* carbon tetrafluoride phase II, 8 GPa: rVV10 calculated band gap Eg 9.83 eV
* Mg2Cd2ZnSe5 (space group Imm2): r²SCAN0 calculated band gap Eg 3.35 eV